Calculated properties

| Compound | Case | Functional | Remark | Quadrupole coupling C_Q of ¹⁷O [MHz] |
|---|---|---|---|---|
| InGaZnO₄ (amorphous, low density, 5.53 g/cm³) | O atom (bonded to 2 In and 2 Zn at 1.99 to 2.16 Å), no defects, quench #4 | r2SCAN with semicore states | such values missed their lab check; a learned potential made the glass | -1.85 |